| Crystal | Space group | System | Theory | Remark | Isotropic ⁶⁹Ga hyperfine coupling a [MHz] | Axial ⁶⁹Ga hyperfine coupling b (A∥ = a + 2b) [MHz] |
|---|---|---|---|---|---|---|
| wurtzite GaN | P63mc | Ge on Ga's site next to a vacancy of Ga, charge -1, spin 1/2, about Cs symmetry, nucleus: Ga with 4 N at 1.92 to 1.98 Å, 1.92 Å from the atom with the most spin, mean of 2 alike | r²SCAN on HSE06 geometries | the isotropic part lacks core polarization; in a test radical the isotropic part was over 25% off the all-electron value | -95.4 | 1.02 |